First-principles data

hexagonal La2O3 (P-3m1), Cu on La's site by HSE → distance from the Cu atom to its nearest neighbour, O (charge -2) 1.85 Å, displacement of the Cu atom from the lattice site (charge -2) 1.06 Å, distance from the Cu atom to its nearest neighbour, O (charge -4) 2.20 Å, displacement of the Cu atom from the lattice site (charge -4) 1.66 Å